Calculated properties

Crystal	Space group	System	Functional	Remark	Result
hydroxyl-covered hexagonal La2O3(0001) bearing 10.0 OH groups per square nanometer	-	adsorbed product of the step O-H* + O-Zr(C5H5)(NMe2)2* → (O)2Zr(C5H5)(NMe2)* + HNMe2 (earlier: ZrCp(NMe2)3 binds at O-H and loses NMe2 as HNMe2), adsorbed at a surface density of 0.83 × 10¹⁴ per cm²	r2SCAN on r2SCAN+rVV10 geometries	one of several forms of this termination; the surface is metastable, as it has a lower form; the product may have lower forms	vacuum level (VL) shift due to the adsorbate, referenced to the adsorbate-free surface 0.75 eV
diffusion of Al along the Mo(110)–TiN(111) coincidence boundary, TiN being Ti-terminated	-	coincidence-site match of 14:13 surface cells, θ = 0.8°, TiN strain 0.2%, -2.7%	DFT-r2SCAN	this method missed its lab check; an idealized interface	energy difference between substitutional Al and the most stable state of Al there 0.00 eV; excess energy of the Al_Mo–V_Mo defect complex over the most favorable Al state there 2.66 eV; relative energy of the Al interstitial or interstitialcy, referenced to the most stable Al state there 4.21 eV
loss of one I atom from adsorbed CH3CH2I to the Ir(111) surface, leaving C2H5* and I*, at a PF3 precoverage of 2.9 per nm²	-	slab cell with a surface area of 1.03 nm²	RPBE//rev-vdW-DF2	-	activation barrier relative to the adsorbed reactant 1.02 eV; reverse activation barrier from the separately adsorbed products 1.80 eV; coverage-induced shift of the transition-state energy from its clean-surface value, both relative to the gas phase 0.63 eV
amorphous SiO2 surface with 4.1 OH groups per nm²	-	band of the antisymmetric deformation of CH3 bonded to N (3 modes per cell) at the reacting site before the step O-H* + (O)2Hf(C5H5)(NMe2)* → (O)3Hf(C5H5)* + HNMe2 (earlier: HfCp(NMe2)3 binds at O-H and loses NMe2 as HNMe2, then the grafted group loses NMe2 as HNMe2 to another O-H), 1.5 nm² per periodic cell	DFT-PBEsol	such values missed their lab check in r2SCAN+rVV10; one small patch, and a learned potential made the glass	harmonic band position averaged over modes with intensities as weights 1423 cm⁻¹
trigonal Ni2Al3	P-3m1	vacancy-mediated Fe diffusion, substitutional on the Ni site, paired with V_Ni	PBEsol on r2SCAN geometries	not checked against measurements	vacancy–solute binding energy, positive for attraction 0.11 eV
monoclinic hafnium oxide	-	Lu–Ta complex (LuHf–TaHf), charge +1, spin 1/2, about C1 symmetry, nucleus: Hf with 7 O at 2.06 to 2.18 Å, 2.16 Å from the atom with the most spin	r2SCAN on HSE06 geometries	-	spin density integrated over the atom's Voronoi cell -0.014 electrons
a free-standing (101) film of 6 cation layers cut from tetragonal (P42/nmc) HfO2	-	indexed on a 3.6 × 3.6 × 5.2 Å cell, with 2 H2O taken up on each face, doped with 1 La for Hf and 1 interstitial H per 45 Å² cell, dopants in the outermost cation layer at the face with the lower vacuum level before doping	one-shot HSE06 on r2SCAN+rVV10 orbitals and geometries	the same calculation in r2SCAN+rVV10 missed its lab check; includes the doped film's leaving its phase	relative energy of La at this site vs. the film center (negative if more stable here) -1.836 eV per La
O-site vacancy in 2:1 Sn:Zn amorphous oxide (cation atomic ratio)	-	-	DFT-HSE06	a learned potential made the glass; probably too shallow; leaves out levels buried in the valence band; some of its traps are shallow in r2SCAN, and may ionise in a larger cell	site-to-site spread (SD) of the occupied defect Kohn-Sham eigenvalue, charge state 0 0.45 eV
BBr(OCH3)2 + CH3OH → B(OCH3)3 + HBr protolysis transition state in the gas phase	-	on the singlet potential energy surface	ωB97X-D3(BJ)	-	bond-forming H···Br distance 2.05 Å; Mayer bond order of the forming H-Br bond 0.25
ferroelectric o-phase (Pca21) Hf0.5Zr0.5O2 (111) layer between two grounded Ru (0001) contacts	-	6 cation planes thick, ordered alloy, hcp Ru strained to fit the film, abrupt single-domain model, polarization counted from cubic fluorite, with Hf in place of all the outermost cations at its top interface, at the bottom electrode	PBEsol on r2SCAN+rVV10 geometries	the same calculation in r2SCAN+rVV10 missed its lab check; includes any change in the interface's bonding	electron barrier with polarization pointing away from the electrode minus that with it pointing toward the electrode -0.20 eV
gas-phase oxidative addition Rh(EtCp) + H2S → RhH(EtCp)(SH)	-	-	ωB97X-D3(BJ)	-	entropy of the transition state of step 2 in the 2-step triplet path relative to the isolated reactants at 298 K and 1 bar -153.0 J/(mol K); ΔZPE‡ of step 2 of 2, triplet, vs. separated reactants 0.7 kJ/mol
the reaction SiH3N(CH3)2* → N(CH3)2* + SiH3* on Ni/Si-terminated NiSi(111) precovered with 2.6 PF3 per nm²	-	1.16 nm² cell	harmonic transition-state theory on optB88-vdW//rev-vdW-DF2	the same calculation in rev-vdW-DF2 missed its lab check on clean surfaces' barriers; the saddle has no imaginary mode on a rigid slab; the layer rearranges into a higher form than its reference, and a lower one may exist; may be too fast, as any rise to the separated fragments isn't counted	log10 of the reactive uptake coefficient at 300 °C, excluding site blocking by the layer 0.0
m-HfO2(-111) fluorinated to 18.3 F per nm²	-	reaction HfH2* + 2 F* → Hf vacancy + HfH2F2(g) at a top Hf atom (originally bonded to 6 F; already out on the surface, 6.3 Å from its lattice site), 1.31 nm² supercell with the surface rebuilt	RPBE//r2SCAN+rVV10	not checked against measurements; includes a rearrangement of the surface; the surface has many rebuilt forms, and lower ones may exist; the surface is metastable, as it has a lower form	energy cost of releasing the etch product from the surface into the gas phase -0.10 eV
amorphous ZrF4	-	reaction ZrI3* + F* → Zr vacancy + ZrFI3(g) at a top Zr atom (originally bonded to 6 F), 1.39 nm² cell	r2SCAN+rVV10	not checked against measurements; one site of one small amorphous model	energy cost of releasing the etch product from the surface into the gas phase 1.97 eV
F_O in amorphous Ga-Zn oxide (Ga:Zn = 5:1)	-	O site, originally CN = 3 with r(O–Ga) = 1.85, 1.85, 1.89 Å, EC − EF = 0, w.r.t. ½F2 and ½O2	HSE06 (relaxed in HSE06)	a learned potential made the glass; not checked against measurements; one site in one model; it settled at another place or with other bonds	formation energy in charge state +1 0.58 eV
β-Si3N4	P63/m	B on Si's site next to P on Si's site, charge +1, C1 symmetry, local vibrational mode: the highest of 2 found about its light atoms, in a phonon gap	DFT-r2SCAN	its lab check passed, but had no case like this; the defect has a further local mode, which wasn't calculated	harmonic vibrational frequency 818 cm⁻¹; harmonic wavenumber for a supercell of 84 lattice sites with single-k-point sampling 809 cm⁻¹
gaseous CoCp(CO)(thf)⁺	-	doublet, cation of: carbonyl(cyclopentadienyl)(tetrahydrofuran)cobalt	ωB97X-D3(BJ)	-	Hirshfeld charge of the cobalt atom 0.19 e; net Hirshfeld charge on the C₅H₅ ligand 0.29 e; sum of Hirshfeld atomic charges over the CO ligand 0.15 e; Hirshfeld charge on the tetrahydrofuran ligand 0.37 e; Hirshfeld atomic spin population of cobalt 0.96; Cp spin population (Hirshfeld) 0.01
zinc-blende ZnS	-	Pb-for-Zn substitution (PbZn), N↑ − N↓ equivalent to 1 μB at q = +1 and 0 μB at q = 0	HISS	such barriers missed their lab check, and real ones can be far lower	classical electron trapping barrier from configuration-coordinate potential energy curves, defect charge +1 before capture 1.67 eV; Marcus barrier for electron capture in charge state +1 2.10 eV; classical barrier to hole trapping by the defect in charge state 0, from configuration-coordinate curves 0.65 eV; Marcus barrier for hole capture in charge state 0 0.42 eV
wurtzite aluminum nitride	P63mc	Y–Zn complex (YAl–ZnAl), charge +1, spin 1, about C1 symmetry, nucleus: Zn with 4 N at 1.93 to 2.19 Å, part of the defect, 1.96 Å from the atom with the most spin	PBEsol on HSE06 geometries	the isotropic part lacks core polarization	isotropic hyperfine coupling constant of ⁶⁷Zn -20.2 MHz; Zn-67 anisotropic HFCC A_dip (A∥ = A_iso + 2A_dip) 1.67 MHz
tetragonal SrTiO3(001) with TiO2 termination, initially bare, after exchange of 5.0 O/nm², each for 2 F	-	reaction O(surface) + F2(g) → 2 F(surface) + 1/2 O2(g), 1.21 nm² slab cell	r2SCAN+rVV10	not checked against measurements; a rebuilt layer, which a real surface needn't reach; the slab may be too thin	ΔEr averaged over coverage from 0 to this value -5.58 eV
Al2O3/4H-SiC(0001)	-	O atom (bonded to 3 Al at 1.80 to 1.87 Å; 2.6 Å from the defect's centre; 2.8 Å into the amorphous Al2O3 from the interface at the Si face (0001) of 4H-SiC) at interstitial H (charge -1; 2.8 Å into the amorphous Al2O3 from the interface at the Si face (0001) of 4H-SiC) in a stack	DFT-HSE06	one small model of the interface; includes a wider rearrangement of the stack; atoms move off their sites	IAO partial charge on O in the ground state -0.89 e
C2H4 on the Ti-ended clean TiN(111) slab	-	adsorbed without dissociation, 1.08/nm²	r2SCAN+rVV10	the slab's magnetism is unchecked; the slab's magnetism is probably much exaggerated; at best metastable, as a reacted form is lower in r2SCAN+rVV10	deformation energy of the substrate 0.11 eV; adsorbate preparation energy 3.48 eV; interaction energy of the strained adsorbate and surface in the distortion/interaction analysis -6.29 eV; ΔEc,nl on adsorption (nonlocal dispersion term) -0.28 eV; ΔZPVE upon adsorption -0.05 eV; highest adsorbate harmonic frequency 3078 cm⁻¹
4H-silicon carbide	-	Ge–vacancy complex (GeSi–VSi), Si(h)–Si(h) pair, M = 2 μB (q = 0), M = 3 μB (q = -1), metastable at q = 0	DFT-HSE06	the same atoms are lower as another defect; may be a broken-symmetry spin state; the pair isn't bound at some charges; such barriers missed their lab check, and real ones can be far lower	classical barrier to hole trapping by the defect in charge state -1, from configuration-coordinate curves 1.17 eV; Marcus barrier for hole capture in charge state -1 1.11 eV
bare RuAl(110) following oxygen adsorption, 8.0 × 10¹⁴ cm⁻² O added	-	reaction 1/2 O2(g) → O(surface), 1.00 nm² slab cell	RPBE//r2SCAN+rVV10	r2SCAN+rVV10 missed its lab check; a rebuilt layer, which a real surface needn't reach; r2SCAN+rVV10's magnetism here may be an artefact	average reaction energy from 4.0 per nm² to this coverage -3.09 eV
O vacancy in amorphous In2O3 (in cells of 150 atoms)	-	site mean	HSE06 (relaxed in HSE06)	a learned potential made the glass; not checked against measurements; the RPA puts such levels lower in energy; leaves out sites that trap nothing, so probably too deep for the whole film; some of its traps are shallow in r2SCAN, and may ionise in a larger cell	trap depth Ec − Et (0/+2) -0.95 eV; thermodynamic transition level ε(+2/0) measured downwards from the CBM, after any downhill hop in each charge state -1.07 eV
cubic titanium carbide	Fm-3m	Na-for-Ti substitution (NaTi), chemical potentials bounded by the elemental phases or spontaneous vacancy formation, competing compounds not considered	optB86b-vdW on r2SCAN geometries	not checked against measurements	Na impurity formation energy in the Ti-rich limit, referenced to bulk Na 6.65 eV; Na impurity formation energy in the C-rich limit, referenced to bulk Na 5.79 eV
amorphous In-Ga-Zn-O (In:Ga:Zn = 3:2:1)	-	In atom (bonded to 6 O; 3.73 Å from the defect) at an O vacancy holding one H (charge +1; as H on metal; the missing O was bonded to 1 In, 1 Ga and 1 Zn; nearest metals Ga at 1.8 Å, Zn at 1.9 Å, In at 2.3 Å, Ga at 3.2 Å and Ga at 3.5 Å)	DFT-r2SCAN	such values missed their lab check, which had only other elements; a learned potential made the glass	indium-115 quadrupolar coupling C_Q 271 MHz; quadrupole asymmetry parameter η 0.88
zinc-blende gallium arsenide	F-43m	Si–vacancy complex (SiGa–VGa), charge 0, spin 1, about C1 symmetry, nucleus: As with 4 Ga at 2.45 to 2.48 Å, 4.02 Å from the atom with the most spin	DFT-HSE06	the ground state is unsure; the isotropic part lacks core polarization; in a test radical the isotropic part was over 25% off the all-electron value	smallest-magnitude principal value of the ⁷⁵As hyperfine tensor 5.84 MHz; intermediate-magnitude principal value of the ⁷⁵As hyperfine tensor 6.49 MHz; principal HFCC A(⁷⁵As), greatest in magnitude 32.9 MHz
initially bare Al(111), then modified (added Br: 3.6 per nm²)	-	recoil ejection of AlBr from the surface, kick along the outward normal to the group AlBr as a whole, which has 6 Al-Al bonds to the surface and whose Al lies 2.35 Å below the highest atom, 0.83 nm² cell at 0 K, one trajectory after a recoil of 2.862 eV	r2SCAN molecular dynamics	-	max atomic displacement (slab atoms, at the time of AlBr escape) 0.28 Å
amorphous In-Ga-Zn-O (In:Ga:Zn = 5:1:6)	-	In atom (neighbours O at 2.13, 2.15, 2.15, 2.19 and 2.21 Å; nearest metal In at 3.29 Å; 5.07 Å from the defect) at an O vacancy holding one H (charge 0; as H on metal; the missing O was bonded to 1 In, 1 Ga and 1 Zn; nearest metals Ga at 2.0 Å, In at 2.1 Å, Zn at 2.5 Å, Zn at 3.3 Å and Zn at 3.7 Å)	DFT-r2SCAN	a learned potential made the glass; it may ionize in a larger cell; this form is never the stable one in HSE06	s-orbital spin population in the atom's PAW sphere 0.002 electrons; p-electron spin moment of the atom within its PAW sphere 0.001 electrons; atomic d spin population ρd within the PAW radius 0.000 electrons
the reaction CHCHCHCHCH* → CHCHCH* + C2H2* on Al-terminated NiAl(100)	-	-	r2SCAN+rVV10//rev-vdW-DF2	the same calculation in rev-vdW-DF2 missed its lab check	activation barrier relative to the adsorbed reactant 0.75 eV
the gas-phase protolysis HfCl4 + HBr → HfBrCl3 + HCl	-	-	CCSD(T)//ωB97X-D3(BJ)	the same calculation in ωB97M-V missed its lab check on transition metals' reaction enthalpies	ΔHr(T = 298 K) -0.5 kJ/mol